Ba3SiSe5 (I4/mcm) by DFT-r2SCAN → net spin moment 0.00 Bohr magnetons per atom
MoNbO2 (P2_1/c) by DFT-r2SCAN → net spin moment 0.00 Bohr magnetons per atom
InLaO3 (C2/m) by DFT-r2SCAN → net spin moment 0.00 Bohr magnetons per atom
NOSbTh2 (P3m1) by r2SCAN+rVV10 → net spin moment 0.00 Bohr magnetons per atom
B2Ta7 (Pmmm) by DFT-r2SCAN → net spin moment 0.00 Bohr magnetons per atom
Co4Sn5 (Fmmm) by DFT-r2SCAN → net spin moment 0.00 Bohr magnetons per atom
FeGa2Sn (P4/nmm) by DFT-r2SCAN (remark: the magnetic order is undecided) → net spin moment 0.60 Bohr magnetons per atom
CsInO2 (I-42d) by DFT-r2SCAN → net spin moment 0.00 Bohr magnetons per atom
CrP4Sn3 (P2/c) by r2SCAN+rVV10 → net spin moment 0.00 Bohr magnetons per atom
GaO6Ti3 (C2/m) by r2SCAN+U → net spin moment 0.00 Bohr magnetons per atom
NiO6W2 (P2_1/c) by DFT-HSE06 → net spin moment 0.00 Bohr magnetons per atom
CaCuLiS2 (P3m1) by r2SCANh → net spin moment 0.00 Bohr magnetons per atom